formula; symmetry; theory; normalized volume derivative of the magnetic moment, (V/M)(dM/dV); bulk modulus [GPa]
ScVSi; P4/nmm; r²SCAN; 0.27; 123
La₈Sn₂Si; C2/m; r²SCAN; 20.6; 34.3
Cr₄Mn; I4/m; r²SCAN; 1.46; 76.6
Cr₃AlB₄; Pmmm; r²SCAN; 4.48; 221